DFT results

K2TiN2 (space group P-3m1), -1.2% biaxial strain in the (0001) plane / optB86b-vdW / average DOS within approximately ±0.2 eV of the Fermi level: 0.444 states/eV per atom
Ta2SiSeTe (space group P3m1) / r2SCAN+D3(BJ) / average DOS within approximately ±0.2 eV of the Fermi level: 0.252 states/eV per atom
Ru2CuAl (space group P2/m) / OFR2 / average DOS within approximately ±0.2 eV of the Fermi level: 0.948 states/eV per atom
Sc2FeAg (space group P4/mmm) / TM / average DOS within approximately ±0.2 eV of the Fermi level: 0.494 states/eV per atom / Fermi velocity averaged over the Fermi surface: 4.710 10⁵ m/s